Computed values

| crystal | space group | functional | remark | E_form [eV atom⁻¹] |
|---|---|---|---|---|
| VGe2 | I4/mmm, tetragonal | rev-vdW-DF2 | - | -0.13 |
| Sr2PdPtBi2 | Pc, monoclinic | LDA | doubtful: it includes the strain energy of another functional's geometry | -0.73 |